{"formula": "ScZr3Pt2", "sg": "Pmc21, orthorhombic", "xc": "r2SCAN", "interband contribution to ε2 at 0.5 eV": 39, "interband contribution to ε2 at 0.75 eV": 34, "interband contribution to ε2 at 1 eV": 31, "interband contribution to ε2 at 1.25 eV": 32, "interband contribution to ε2 at 1.5 eV": 26, "interband contribution to ε2 at 2 eV": 17}
{"formula": "Ba12Ga3O4", "sg": "Im-3", "xc": "r²SCAN+rVV10", "interband contribution to ε2 at 3 eV": 6.0, "interband contribution to ε2 at 5 eV": 2.7}
{"formula": "Pd2AuIn2", "sg": "Cmc21, orthorhombic", "xc": "r2SCAN", "interband contribution to ε2 at 0.5 eV": 85, "interband contribution to ε2 at 0.75 eV": 51, "interband contribution to ε2 at 1 eV": 29, "interband contribution to ε2 at 1.25 eV": 17, "interband contribution to ε2 at 1.5 eV": 16, "interband contribution to ε2 at 2 eV": 13}
{"formula": "Cu3AuSn", "sg": "P213, cubic", "xc": "r2SCAN", "interband contribution to ε2 at 3 eV": 8.5, "interband contribution to ε2 at 5 eV": 4.4}
{"formula": "SrLaMnO4", "sg": "I4mm, tetragonal", "xc": "r²SCAN+U", "interband contribution to ε2 at 3 eV": 0.49, "interband contribution to ε2 at 5 eV": 1.6}
{"formula": "MoGa5", "sg": "P6322", "xc": "r2SCAN", "interband contribution to ε2 at 3 eV": 32, "interband contribution to ε2 at 5 eV": 13}
{"formula": "La2PtZn5", "sg": "Cmcm, orthorhombic", "xc": "r2SCAN", "interband contribution to ε2 at 3 eV": 9.6, "interband contribution to ε2 at 5 eV": 8.3}
{"formula": "NiBiAs", "sg": "Pmn21, orthorhombic", "xc": "r2SCAN", "interband contribution to ε2 at 3 eV": 18, "interband contribution to ε2 at 5 eV": 6.8}
{"formula": "Sr3Al4", "sg": "Immm, orthorhombic", "xc": "r2SCAN", "interband contribution to ε2 at 0.5 eV": 27, "interband contribution to ε2 at 0.75 eV": 26, "interband contribution to ε2 at 1 eV": 20, "interband contribution to ε2 at 1.25 eV": 22, "interband contribution to ε2 at 1.5 eV": 24, "interband contribution to ε2 at 2 eV": 10}
{"formula": "Fe2Pt", "sg": "P63/mmc", "xc": "r2SCAN", "interband contribution to ε2 at 3 eV": 20, "interband contribution to ε2 at 5 eV": 6.5}
{"formula": "YMo2SiC", "sg": "Cmcm, orthorhombic", "xc": "r2SCAN", "interband contribution to ε2 at 0.5 eV": 31, "interband contribution to ε2 at 0.75 eV": 46, "interband contribution to ε2 at 1 eV": 35, "interband contribution to ε2 at 1.25 eV": 35, "interband contribution to ε2 at 1.5 eV": 30, "interband contribution to ε2 at 2 eV": 21}
{"formula": "Ca4CuZn3", "sg": "Pmm2, orthorhombic", "xc": "r2SCAN", "interband contribution to ε2 at 3 eV": 3.2, "interband contribution to ε2 at 5 eV": 3.1}
{"formula": "Rh4PdZn5", "sg": "P4/mmm, tetragonal", "xc": "r2SCAN", "interband contribution to ε2 at 0.5 eV": 48, "interband contribution to ε2 at 0.75 eV": 25, "interband contribution to ε2 at 1 eV": 15, "interband contribution to ε2 at 1.25 eV": 13, "interband contribution to ε2 at 1.5 eV": 13, "interband contribution to ε2 at 2 eV": 14}
{"formula": "CePt3B", "sg": "P4mm, tetragonal", "xc": "r2SCAN", "interband contribution to ε2 at 3 eV": 17, "interband contribution to ε2 at 5 eV": 8.1}
{"formula": "CrPd3", "sg": "I4/mmm", "xc": "r2SCAN", "interband contribution to ε2 at 0.5 eV": 128, "interband contribution to ε2 at 0.75 eV": 56, "interband contribution to ε2 at 1 eV": 35, "interband contribution to ε2 at 1.25 eV": 26, "interband contribution to ε2 at 1.5 eV": 22, "interband contribution to ε2 at 2 eV": 15}
{"formula": "Sr5In4Al", "sg": "P4/mmm, tetragonal", "xc": "r2SCAN", "interband contribution to ε2 at 3 eV": 5.0, "interband contribution to ε2 at 5 eV": 4.7}